Calculated properties

According to PET-OMAD-S (machine-learned potential), Sn2Hg3Se2Te3 in Imm2 has a formation enthalpy of -0.2 eV/atom.
According to r2SCAN+D3(BJ), C16H22Br6F2N2Si in P-1 has a formation enthalpy of -0.4 eV/atom.
At the DFT (LDA) level, Mg3InHf4Co6 in Pm (remark: doubtful: it includes the strain energy of another functional's geometry) shows a formation enthalpy of -0.1 eV/atom.
At the vdW-DF2 level, Sc5PdSi4 in P4/mmm (remark: doubtful: the cell's symmetry or starting geometry may have kept it from a lower structure) shows a formation enthalpy of -0.4 eV/atom.
At the DFT-r2SCAN level, CaAgSe2 in P4/mmm shows a formation enthalpy of -1.1 eV/atom.
According to DFT-r2SCAN, YNi3Si2 in P6/mmm has a formation enthalpy of -0.7 eV/atom.
According to DFT-PBEsol, Sc2MnRh3 in Cmmm has a formation enthalpy of -0.7 eV/atom.
At the DFT-PBEsol level, ReRuFeAl in F-43m shows a formation enthalpy of -0.1 eV/atom.
According to MS-PBEl, GeCl2F in I4/mmm has a formation enthalpy of -1.1 eV/atom.
At the PET-OMat-S+D3(BJ) (machine-learned potential) level, LiVPtCd in F-43m shows a formation enthalpy of -0.2 eV/atom.
According to DFT (LDA), Sc2MnCdC in P4/mmm (remark: doubtful: it includes the strain energy of another functional's geometry) has a formation enthalpy of -0.3 eV/atom.
According to PET-OMat-S (machine-learned potential), Ag5Cu3 in Amm2 has a formation enthalpy of 0.1 eV/atom.
At the PBEsol+D3(BJ) level, Cs2AgPbBr5Cl in I4mm (remark: doubtful: it includes the strain energy of another functional's geometry) shows a formation enthalpy of -1.4 eV/atom.
According to SevenNet-l3i5 (machine-learned potential), V2C in Pnma has a formation enthalpy of -0.5 eV/atom. As measured, V2C (phase not stated) has a formation enthalpy of -146 kJ/mol, or -0.504 eV/atom (298 K).
According to DFT-PBEsol, Mg4Sc2N in I4/mmm has a formation enthalpy of -0.1 eV/atom.
At the PBEsol+D3(BJ) level, Au2GeSe3 in Cm (remark: doubtful: it includes the strain energy of another functional's geometry) shows a formation enthalpy of 0.1 eV/atom.
According to PET-MAD-S 1.6 (machine-learned potential), PtBiSe in Pmn21 has a formation enthalpy of -0.4 eV/atom.
According to DFT-r2SCAN, ordered MoAs0.5P0.5 in Pmm2 has a formation enthalpy of -0.5 eV/atom.
According to DFT-PBEsol, tetragonal strontium iron molybdenum oxide in I4/m has a formation enthalpy of -2.4 eV/atom.
At the PET-OMat-S (machine-learned potential) level, Ga3PBiSb in P3m1 shows a formation enthalpy of -0.1 eV/atom.
At the optB88-vdW level, Mg2In3 in R-3m (remark: doubtful: it includes the strain energy of another functional's geometry) shows a formation enthalpy of 0.0 eV/atom.
According to DFT-PBEsol, FeNi8Cu2 in C2/m has a formation enthalpy of 0.0 eV/atom.
At the DFT-PBEsol level, Al2PbZrO6 in R3 (R3-ordered, unlike-pair fraction 54%) shows a formation enthalpy of -2.7 eV/atom.
According to mBEEF, V4CuTe8 in F-43m (remark: doubtful: it includes the strain energy of another functional's geometry) has a formation enthalpy of -0.4 eV/atom.
At the DFT (LDA) level, MnRhCoAl in F-43m shows a formation enthalpy of -0.4 eV/atom.
At the DFT-PBEsol level, W2MoGa2 in P4/mbm shows a formation enthalpy of 0.3 eV/atom.
At the MS2 level, Ba2SrIn3Si3H3 in R3 (remark: doubtful: it includes the strain energy of another functional's geometry) shows a formation enthalpy of -0.4 eV/atom.
According to DFT-HSE06, AlIn3Ge4O14 in R-3m has a formation enthalpy of -1.8 eV/atom.
At the PET-OMat-S (machine-learned potential) level, CdAlInS2Te2 in C2 shows a formation enthalpy of -0.6 eV/atom.
According to DFT-PBEsol, BaMoSbO6 in P312 has a formation enthalpy of -2.1 eV/atom.
According to WC, Lu6TeSSe in Cm (remark: doubtful: it includes the strain energy of another functional's geometry) has a formation enthalpy of -1.0 eV/atom.
According to DFT-PBEsol, Zr3GeP in Cmcm has a formation enthalpy of -1.0 eV/atom.